{"formula": "Ge2C3", "sg": "R-3m", "case": "under an applied pressure of 3 GPa", "xc": "GFN1-xTB (tight binding)", "density of electronic states g(E) within roughly 0.2 eV on either side of the Fermi level [states/eV per atom]": 0.191}
{"formula": "NiAu2CdZn4", "sg": "R-3m", "xc": "GGA-PBEsol", "density of electronic states g(E) within roughly 0.2 eV on either side of the Fermi level [states/eV per atom]": 0.312}